quartz (SiO2) (P3_221), interstitial K atom next to a Mg dopant on a Si site, charge 0, spin 1/2, about C1 symmetry, nucleus: O with 2 Si at 1.64 to 1.66 Å and 1 K at 2.77 Å, 5.01 Å from the atom with the most spin / DFT-HSE06 (remark: HSE06, which gave the structure, may spread the hole too far) / ¹⁷O principal hyperfine coupling constant (smallest in magnitude): -5.39 MHz / oxygen-17 hyperfine interaction tensor eigenvalue with the middle absolute value: -5.50 MHz / largest-magnitude principal value of the ¹⁷O hyperfine tensor: -10.7 MHz / core-polarisation term of the isotropic ¹⁷O HFCC: 1.18 MHz